DFT results

## neutral Ar atom interacting with a neutral Pb atom in vacuum, spin-polarized (unrestricted), lowest state found
scalar-relativistic r²SCAN results
total spin squared ⟨S²⟩ at an interatomic distance of 2.2 Å: 2.01
total spin squared ⟨S²⟩ at an interatomic distance of 2.4 Å: 2.01
total spin squared ⟨S²⟩ at an interatomic distance of 2.6 Å: 2.01
total spin squared ⟨S²⟩ at an interatomic distance of 2.8 Å: 2.01
total spin squared ⟨S²⟩ at an interatomic distance of 3 Å: 2.00

## a Ga dangling bond (backed by three N) near the interface of SiO2 on the polar faces of Al0.25Ga0.75N, 0.6 Å into the Al0.25Ga0.75N from interface 1, the metal face, (0001), of Al0.25Ga0.75N against SiO2, total charge 0, reaction: Ga• + H2O → Ga-OH + H
HSE results
remark: one path at one site in one model; the released atom ends up bonded, not free; an end point may not be fully relaxed; may include a change elsewhere in the stack; the reactants have a lower arrangement; not checked against measurements
energy of the reaction-path starting point relative to the neutral dangling bond and H₂O at infinite separation: -1.32 eV

## surface reaction CCCH₂O_ads → CCCHO_ads + H_ads on single-crystal Cu(111)
harmonic transition-state theory on optB88-vdW//rev-vdW-DF2 results
remark: the same calculation in rev-vdW-DF2 missed its lab check on barriers
log10(k_f/s⁻¹) at 200 °C: 2.6
log10(k_f/s⁻¹) at 300 °C: 4.4
log10(k_f/s⁻¹) at 400 °C: 5.8
common logarithm of the rate constant of the back reaction in s⁻¹ per site, at 300 °C and unit coverages: 4.4

## OH-covered a-SiO₂ with 4.1 OH nm⁻², reaction O-SiH(NMe2)2* + H2O → O-SiH(NMe2)(OH)* + HNMe2 (co-reactant's ligand exchange; following O-H* + SiH(NMe2)3 → O-SiH(NMe2)2* + HNMe2; the grafted Si is bonded to one O of the surface), cell cross-section 1.45 nm² parallel to the surface
ωB97M-V//r²SCAN+rVV10 results
remark: not checked against measurements; one patch of a glass that a learned potential made; the by-product is still bonded
energy of the adsorbed products relative to the separated reactants, before desorption: -0.44 eV
energy of desorption of the gaseous product: 0.18 eV

## non-crystalline In₂O₃, H atom (neighbours In at 1.94 Å (which has 4 O), In at 1.96 Å (5 O); nearest O at 2.64 and 2.67 Å) at an O vacancy holding two H (charge +2; as one H on metal and a hydroxyl; the missing O was bonded to 4 In; nearest metals In at 2.0 Å, In at 2.1 Å, In at 2.7 Å, In at 2.8 Å and In at 3.8 Å)
LAK on r²SCAN geometries results
remark: such values missed their lab check, which had only other elements; a learned potential made the glass
²H quadrupolar coupling constant (C_Q): 0.054 MHz
quadrupolar asymmetry: 0.19

## free-standing HfO₂ slab (parent phase: polar orthorhombic Pca21, orientation: (110), cation layers: 8), polar axis [001], NH₃-covered surfaces (1 NH₃/36 Å² each)
r²SCAN+rVV10 results
remark: not checked against measurements
mean surface M–(μ_2-NH₂) distance: 2.30 angstrom
average Bader charge of surface NH₂ bonded to 2 cations: -0.62 e
average bond length d_avg of surface O coordinated to 3 metal atoms: 2.09 angstrom
mean net Bader charge of surface O coordinated to 3 metal atoms: -1.31 e
mean metal–ligand bond length of surface OH species attached to 1 metal centre: 1.97 angstrom
average Bader charge on surface OH species coordinated to 1 metal atom: -0.67 e

## amorphous In-Zn mixed oxide with a molar In-to-Zn ratio of 1:3, O atom (bonded to 3 Zn; 2.95 Å from the defect) at interstitial H (charge -1; as a hydroxyl; nearest metals Zn at 2.3 Å, Zn at 2.3 Å, Zn at 2.4 Å, Zn at 2.5 Å and Zn at 2.7 Å)
r²SCAN results
remark: not checked against measurements; a learned potential made the glass; it may ionize in a larger cell; metals trap two of the electrons, and in HSE06 such forms are almost never as stable as charge +1; includes a lasting rearrangement of the glass; without the cell's charged background, about 0.2 eV higher per unit of positive charge; with the core hole its sign may differ
initial-state ΔBE(O 1s) vs. the O mean in the defect-free film: -0.61 eV
initial-state oxygen 1s core-electron binding energy minus that of the same atom without the defect: 0.15 eV

## clean Ru(0001) vs. SiOCH modelled as methylated a-SiO₂ with 2.8 Si-CH₃/nm² and 1.4 OH/nm², initial uptake of bis(cyclopentadienyl)ruthenium after the inhibitor butylphosphonic acid (100 Pa; a layer with a one-molecule gap in each cell wherever it stays, which leaves SiOCH with none), under 10 Pa of precursor
transition-state theory on r²SCAN+rVV10 (no better than guessing on published processes) results
remark: this method missed its lab check on sticking probabilities; first steps on ideal surfaces, not a film's selectivity; one patch of a glass that a learned potential made; the slab may have a lower form; this approach missed its lab check on selectivity; uptake on Ru(0001) is rough; uptake on SiOCH may be too low
base-10 logarithm of the uptake rate on Ru(0001) relative to SiOCH at 150 °C: 3.7
base-10 logarithm of the uptake rate on Ru(0001) relative to SiOCH at 250 °C: 2.1

## NiSi2 in Fm-3m, slip by [100] on (001), between atomic planes 1.39 Å apart, under 3% tensile strain along the plane's normal, counting the work against that constant stress
RPBE on r²SCAN geometries results
remark: not checked against measurements
unstable stacking fault energy γ_usf with relaxation only normal to the slip plane: 1317 mJ/m²

## post-abstraction complex for NbBr₅ + SiH₃ → NbBr₄ + SiH₃Br (gas phase), total electron spin 1/2
PBE0-D3(BJ)//ωB97X-D3(BJ) results
remark: not checked against measurements
H − H(separated reactants) at 298 K: -187.4 kJ mol⁻¹

## substitutional N_O defect at the (110) 180° domain wall of Pca2_1 Hf₀.₅Zr₀.₅O₂, with the tetragonal pattern reversed and the polar layers in register, cations ordered in planes that alternate along c, charge -1, defect at (0.25, 0.25, 0.25) of the non-polar parent's cell, 4-fold O site, one defect per 74 Å² of wall, wall moving with oxygen crossing the cation plane
HSE06 on r²SCAN+rVV10 geometries results
remark: not checked against measurements; depends on the cell's width
energy barrier for moving the defect-free domain wall over the same wall area: 0.283 eV

## Ni3Si in Pm-3m, O migration by the interstitial mechanism, under 1 bar each of H2O and H2, as if the solution stayed dilute and no compound formed
RPBE + harmonic transition-state theory on rescaled r²SCAN geometries and vibrations results
remark: not checked against measurements
log10 P (permeability in atoms/m/s, T = 100 °C): -36.0
log10 P (permeability in atoms/m/s, T = 400 °C): -10.8
log10 P (permeability in atoms/m/s, T = 800 °C): 1.1